DFT results

Crystal	Symmetry	Functional	Result	lab value
monoclinic ThSeS	P2_1/m	r²SCAN	mass density 5.65 g cm⁻³; E_compound − E_competing phases 177 meV per atom; atomization energy per atom 5.86 eV/atom	-
rhombohedral Na3AsS4 (sodium thioarsenate)	R3c	r²SCAN	mass density 2.57 g cm⁻³; atomization energy per atom 3.16 eV/atom	-
tetragonal Nb3B2	P4/mbm	r²SCAN	mass density 7.86 g cm⁻³; E_compound − E_competing phases -32 meV per atom; atomization energy per atom 7.05 eV/atom; DOS at the Fermi level 0.27 per eV per atom	density 8 g/cm³ (X-ray)
monoclinic Ge2SeBr2	Cm	r2SCAN+rVV10	mass density 4.77 g cm⁻³; E_compound − E_competing phases 50 meV per atom; atomization energy per atom 3.14 eV/atom	-
tetragonal AgSeF5	P4	rev-vdW-DF2	mass density 3.08 g cm⁻³; E_compound − E_competing phases 63 meV per atom	-
tetragonal RuRh2Be	P4/mmm	r²SCAN	mass density 10.87 g cm⁻³; E_compound − E_competing phases 39 meV per atom; atomization energy per atom 5.52 eV/atom; DOS at the Fermi level 0.48 per eV per atom	-
rhombohedral Ac2PBr	R-3m	r²SCAN	mass density 7.27 g cm⁻³; E_compound − E_competing phases 18 meV per atom; atomization energy per atom 4.65 eV/atom; DOS at the Fermi level 0.36 per eV per atom	-
SrRuH8	Ccce	r²SCAN	mass density 3.53 g cm⁻³; E_compound − E_competing phases 20 meV per atom; atomization energy per atom 2.97 eV/atom	-
tetragonal Li3Mo2Al5	P4/mmm	GGA-PBE	mass density 3.78 g cm⁻³; E_compound − E_competing phases 149 meV per atom; atomization energy per atom 3.56 eV/atom; DOS at the Fermi level 0.52 per eV per atom	-
NbSe2I2	C2/m	r2SCAN+rVV10	mass density 5.54 g cm⁻³; E_compound − E_competing phases -27 meV per atom; atomization energy per atom 3.69 eV/atom	-
tetragonal Cs4Pb4Cl3F9	P4mm	GGA-PBEsol	mass density 5.22 g cm⁻³	-
hexagonal Ti2InC	P6_3/mmc	r²SCAN	mass density 6.15 g cm⁻³; E_compound − E_competing phases -42 meV per atom; atomization energy per atom 5.64 eV/atom; DOS at the Fermi level 0.28 per eV per atom	density 6.19 g/cm³ (X-ray diffraction)
PNS	I212121	r2SCAN+rVV10	mass density 2.54 g cm⁻³; E_compound − E_competing phases 114 meV per atom; atomization energy per atom 4.04 eV/atom	-
Tl3VO3S	P63	r²SCAN	mass density 5.94 g cm⁻³; E_compound − E_competing phases 52 meV per atom; atomization energy per atom 4.24 eV/atom	-
rhombohedral Hf2SnC (hafnium tin carbide)	R-3m	r²SCAN	mass density 11.55 g cm⁻³; E_compound − E_competing phases 65 meV per atom; atomization energy per atom 6.67 eV/atom; DOS at the Fermi level 0.44 per eV per atom	Hf2SnC (P63/mmc): density 11.8 g/cm³
hexagonal SrCuPb	P6_3/mmc	GGA-PBEsol	mass density 7.45 g cm⁻³; DOS at the Fermi level 1.01 per eV per atom	-